Crystal & Symmetry & System & Method & Remark & Result \\
\hline
trigonal ordered Ga$_{0.125}$Al$_{0.875}$As & P3m1, no. 156 & - & DFT-PBEsol & - & lowest optical phonon at the zone centre (negative if imaginary) 32.38 cm⁻¹; mean lattice thermal conductivity at 300 K 37.08 W/(m K); lattice thermal conductivity across the c axis at 300 K 41.67 W/(m K); lattice thermal conductivity along the c axis at 300 K 27.91 W/(m K); mean lattice thermal conductivity at 300 K with a single isotope of each element 37.23 W/(m K) \\
orthorhombic Pb$_{4}$MgSe$_{4}$S & Immm, no. 71 & - & DFT-PBEsol & doubtful & mean electronic relative permittivity 17.25; long-wavelength refractive index (mean over directions) 4.153 \\
ilmenite-type nickel titanium oxide & - & - & hybrid DFT (HSE06) & not the ground state & calculated band gap 4.08 eV \\
HgMg2S2Se & R3m & - & r2SCANh & - & calculated band gap 1.67 eV \\
orthorhombic NbTaAsP & Pmm2, no. 25 & - & DFT (r2SCAN) & without LO-TO splitting & highest zone-center phonon frequency 384 cm⁻¹ \\
tetragonal TiTa$_{2}$C$_{3}$ & I4/mmm, no. 139 & - & PET-OMAD-S (machine-learned potential) & - & elastic constant C44 129.2 GPa; Poisson's ratio (Hill average) 0.256; longitudinal speed of sound in a polycrystal 6.678 km/s; transverse speed of sound in a polycrystal 3.825 km/s; elastic Debye temperature 575.5 K \\
monoclinic InGeS$_{3}$ & C2/m, no. 12 & - & TASK & - & calculated band gap 1.38 eV \\
cubic HgNi$_{7}$ & Fm$\bar{3}$m, no. 225 & - & DFT (r2SCAN) & - & density 10.83 g/cm³; mean distance to the nearest neighbour 2.550 Å; lattice constant a 7.211 Å; mean distance from the Hg site to its 12 nearest neighbours 2.550 Å \\
trigonal PbCs$_{2}$F$_{6}$ & P$\bar{3}$m1, no. 164 & - & HISS & - & volume 20.4 Å³ per atom \\
tetragonal CuAuSrSi$_{2}$ & I$\bar{4}$m2, no. 119 & +1.6% uniaxial strain along [001] & hybrid DFT (HSE06) & - & volume 18.8 Å³ per atom \\
LiZrPdGa & F-43m & - & TPSS & - & formation energy -0.62 eV per atom \\
BaSrNi2Ru2Ge4 & C222 & - & MACE-MPA-0 (machine-learned potential) & - & shear modulus (Hill average) 27.88 GPa; Young's modulus (Hill average) 71.93 GPa; Poisson's ratio (Hill average) 0.290; longitudinal speed of sound in a polycrystal 3.718 km/s; transverse speed of sound in a polycrystal 2.022 km/s; elastic Debye temperature 246.1 K \\
cubic Pb$_{2}$Pt & Fm$\bar{3}$m, no. 225 & - & MACE-MPA-0 (machine-learned potential) & - & formation energy -0.20 eV per atom \\
orthorhombic InTiHf$_{3}$ & Imm2, no. 44 & +1% uniaxial strain along [100] & MACE-MPA-0 (machine-learned potential) & - & lowest optical phonon at the zone centre (negative if imaginary) 53.42 cm⁻¹ \\
PtBr2ClI & C2/m & - & rev-vdW-DF2 & - & shear modulus (Hill average) 12.13 GPa; Young's modulus (Hill average) 31.29 GPa; highest zone-centre vibration of the computed cell 275.0 cm⁻¹; Poisson's ratio (Hill average) 0.289 \\
Zn4Se3Te & Cm & - & DFT-PBEsol & - & volume 23.7 Å³ per atom \\